Computed values

Calculations on SnGe2SiO8 (Imm2) (at 12 GPa) with r²SCAN yield an a-axis lattice constant of 6.135 angstrom, a cell parameter along the b axis of 6.241 angstrom, a cell length c of 5.783 angstrom, a theoretical density of 6.300 g cm⁻³, a ⟨d_NN⟩ of 1.818 angstrom and a minimum first-shell distance around Si of 1.765 angstrom.